First-principles data

* transition state in the aqueous cleavage of the Zr-O bond of Zr(OSiH3)2(OH)-OSiH3 (a cluster model of a silicate of Zr) by OH⁻, 3 further explicit waters, etchant at 1 mol/L, hydrolysis; at this point: Zr-O breaks: ωB97M-V/SMD//B3LYP-D4 (remark: the vibrations don't confirm a saddle) Zr-O Wiberg bond order (bond to the leaving group) 0.03, intrinsic atomic orbital charge on the central Zr 1.74 e, intrinsic atomic orbital charge on the leaving O -0.89 e
* third transition state for Zr–O bond cleavage in Zr(OH)F2-OZr(OH)3 (ZrO2 cluster model) by HF in water, 3 further explicit waters, etchant at 1 mol/L, a path on which the metal first binds the new group; at this point: Zr-O breaks: ωB97M-V/SMD//B3LYP-D4 Zr-O Wiberg bond order (bond to the leaving group) 0.05, intrinsic atomic orbital charge on the central Zr 1.88 e, intrinsic atomic orbital charge on the leaving O -0.83 e
* the third transition state in the aqueous cleavage of the Zr-O bond of Zr(OH)3-OZr(OH)3 (a cluster model of ZrO2) by oxalic acid, 3 further explicit waters, etchant at 1 mol/L, a path on which the metal first binds the new group; at this point: Zr-O breaks: ωB97M-V/SMD//B3LYP-D4 Zr-O Wiberg bond order (bond to the leaving group) 0.06, intrinsic atomic orbital charge on the central Zr 1.81 e, intrinsic atomic orbital charge on the leaving O -0.82 e
* transition state 2 of the aqueous-phase Zr(OH)2F-OZr(OH)3 + HF reaction (Zr–O scission, cluster model of ZrO2), 3 further explicit waters, etchant at 1 mol/L, a path on which the metal first binds the new group; at this point: 2 H transfers: ωB97M-V/SMD//B3LYP-D4 Zr-O Wiberg bond order (bond to the leaving group) 0.75, intrinsic atomic orbital charge on the central Zr 1.79 e, intrinsic atomic orbital charge on the leaving O -0.88 e